Compound, Case, Functional, Remark, 0 K thermochemical threshold energy [eV]
the gas-phase dissociative ionization e⁻ + ZrFCl3 → ZrFCl2⁺ + Cl + 2 e⁻, -, PBE0-D3(BJ)//ωB97X-D3(BJ), not checked against measurements, 12.78
Cl atom elimination from GeCl3 upon gas-phase electron capture to leave the GeCl2⁻ anion, -, PBE0-D3(BJ)//ωB97X-D3(BJ), not checked against measurements, 0.55
gas-phase dissociative ionization e⁻ + BF3(PMe3) → BF3⁺ + PMe3 + 2 e⁻, -, PBE0-D3(BJ)//ωB97X-D3(BJ), not checked against measurements, 15.84
"dissociative electron ionisation of an isolated PO2F molecule into POF⁺, atomic oxygen and 2 outgoing electrons", -, r2SCAN-D4//ωB97X-D3(BJ), not checked against measurements, 16.52
gas-phase dissociative ionization e⁻ + CuCp(PF3) → Cu(PF3)⁺ + Cp + 2 e⁻, -, B2GP-PLYP-D3(BJ)//ωB97X-D3(BJ), not checked against measurements, 10.55
gas-phase dissociative ionization e⁻ + GeH3(SiMe3) → GeH3 + SiMe3⁺ + 2 e⁻, -, PBE0-D3(BJ)//ωB97X-D3(BJ), not checked against measurements, 9.40
gas-phase ion-pair formation e⁻ + PdCl2(PMe3) → PdCl2⁻ + PMe3⁺ + e⁻, -, B2GP-PLYP-D3(BJ)//ωB97X-D3(BJ), not checked against measurements, 7.00
dissociative electron capture by gaseous Sn(O)H to give SnO + H⁻, -, ωB97M-V//ωB97X-D3(BJ), not checked against measurements, 0.07
formation of the BBr⁺/Cl⁻ ion pair in electron collisions with free BClBr molecules, -, B2GP-PLYP-D3(BJ)//ωB97X-D3(BJ), not checked against measurements, 9.59
electron-induced dipolar dissociation of gaseous NiBr(NH2) into NiBr⁺ and NH2⁻, -, PBE0-D3(BJ)//ωB97X-D3(BJ), not checked against measurements; a ground state's spin is unsure, 11.36
formation of the VCl2⁺/O⁻ ion pair in electron collisions with free VOCl2 molecules, -, PBE0-D3(BJ)//ωB97X-D3(BJ), not checked against measurements, 13.18
the gas-phase dissociative electron attachment e⁻ + CoClBr → CoCl + Br⁻, -, B2GP-PLYP-D3(BJ)//ωB97X-D3(BJ), not checked against measurements; spin-contaminated; an electronic state is unsure, 0.80
the gas-phase dissociative electron attachment e⁻ + WH2 → WH + H⁻, -, CCSD(T)//ωB97X-D3(BJ), not checked against measurements, 2.09
gas-phase dissociative ionization e⁻ + HfCl2(NEtMe) → HfCl(NEtMe) + Cl⁺ + 2 e⁻, -, ωB97M-V//ωB97X-D3(BJ), not checked against measurements; the spin-orbit correction may lower a closed shell slightly too much, 18.12
"dissociative (e,2e) reaction of gas-phase CHFI2 leading to neutral CHI2 and the F⁺ ion", -, r2SCAN-D4//ωB97X-D3(BJ), -, 21.84
gas-phase ion-pair formation e⁻ + Zr(CH2Ph)Cl3 → ZrCl3⁻ + CH2Ph⁺ + e⁻, -, PBE0-D3(BJ)//ωB97X-D3(BJ), not checked against measurements; a ground state's spin is unsure, 8.62
gas-phase dissociative ionization e⁻ + Rh(acac)(C2H4)2 → Rh(acac)(C2H4)⁺ + C2H4 + 2 e⁻, acac: acetylacetonato, PBE0-D3(BJ)//ωB97X-D3(BJ), not checked against measurements, 8.71
gas-phase dissociative electron attachment e⁻ + AlMeCl2 → AlCl2 + CH3⁻, -, r2SCAN-D4//ωB97X-D3(BJ), not checked against measurements, 3.42
gas-phase ion-pair formation e⁻ + InEtCl2 → InCl2⁻ + C2H5⁺ + e⁻, -, r2SCAN-D4//ωB97X-D3(BJ), not checked against measurements, 7.29
gas-phase dissociative electron attachment e⁻ + Ta(NtBu) → Ta⁻ + NtBu, -, r2SCAN-D4//ωB97X-D3(BJ), not checked against measurements; an atom's spin-orbit lowering may be too small, 5.49
"dissociative (e,2e) reaction of gas-phase RuOF4 leading to neutral RuF4 and the O⁺ ion", -, PBE0-D3(BJ)//ωB97X-D3(BJ), not checked against measurements, 17.01
dissociative electron capture by gaseous CClBrI to give CBrI + Cl⁻, -, ωB97M-V//ωB97X-D3(BJ), not checked against measurements, -0.50
gas-phase ion-pair formation e⁻ + AlMe2Cl → AlMe2⁺ + Cl⁻ + e⁻, -, ωB97M-V//ωB97X-D3(BJ), not checked against measurements, 7.78
gas-phase dissociative electron attachment e⁻ + GeH(OMe)3 → Ge(OMe)3 + H⁻, -, ωB97M-V//ωB97X-D3(BJ), not checked against measurements, 2.70
the gas-phase dissociative ionization e⁻ + Si(OMe)4 → Si(OMe)3⁺ + OCH3 + 2 e⁻, -, ωB97M-V//ωB97X-D3(BJ), not checked against measurements, 11.30
"dissociative electron ionisation of an isolated RuOF molecule into RuF⁺, atomic oxygen and 2 outgoing electrons", -, CCSD(T)//ωB97X-D3(BJ), not checked against measurements; some of this molecule's thresholds have a large triples correction; a ground state's spin is unsure, 13.55
the gas-phase dissociative ionization e⁻ + AlMe3(PH3) → AlMe2(PH3) + CH3⁺ + 2 e⁻, -, CCSD(T)//ωB97X-D3(BJ), not checked against measurements, 13.35
gas-phase dissociative ionization e⁻ + SiF3(Me-amd) → SiF2(Me-amd)⁺ + F + 2 e⁻, "Me-amd: N,N'-dimethylacetamidinato", B2GP-PLYP-D3(BJ)//ωB97X-D3(BJ), not checked against measurements, 11.64
gas-phase dissociative ionization e⁻ + MoPhF5 → MoPhF4⁺ (rearranged) + F + 2 e⁻, -, PBE0-D3(BJ)//ωB97X-D3(BJ), not checked against measurements; a ground state's spin is unsure, 11.49
dissociative electron attachment to gas-phase SnCl2(AsH3) giving SnCl(AsH3)⁻ (a weakly bound complex of fragments) + Cl, -, B2GP-PLYP-D3(BJ)//ωB97X-D3(BJ), not checked against measurements, 2.83
the gas-phase dissociative ionization e⁻ + SiF3(OtBu) → SiF2(OtBu) + F⁺ + 2 e⁻, -, PBE0-D3(BJ)//ωB97X-D3(BJ), not checked against measurements, 24.20
gas-phase electron-impact dissociative ionization NSi2H6 + e⁻ → SiH3⁺ + SiH3N + 2e⁻, parent molecule: disilylaminyl radical, ωB97M-V//ωB97X-D3(BJ), not checked against measurements, 12.05